DFT results

When KNaTl2I4 in P2/m, #10 (uniaxial [100] strain of +3%) is calculated with DFT (PBEsol), the mean atomic volume is 39.9 Å³/atom.